Simulation summary

crystal  symmetry  case  theory  remark  isotropic HFCC of ²⁹Si [MHz]  anisotropic part b of the silicon-29 hyperfine interaction (where A∥ = a + 2b) [MHz]
4H-SiC  P63mc  C on Si's site next to Ga on Si's site, 4H polytype, charge 0, spin 1/2, on the hexagonal site of Si and the quasi-cubic site of Si, about Cs symmetry, nucleus: Si with 4 C at 1.87 to 1.93 Å, 1.93 Å from the atom with the most spin, mean of 2 alike  PBEsol on HSE06 geometries  the isotropic part lacks core polarization  13.4  -0.91
Si  -  complex of a substitutional gold dopant and a substitutional bismuth dopant, charge -1, spin 1/2, about C1 symmetry, nucleus: Si with 4 Si at 2.36 to 2.37 Å, 3.81 Å from the atom with the most spin, mean of 2 alike  r2SCAN on HSE06 geometries  the isotropic part lacks core polarization  -29.0  -3.86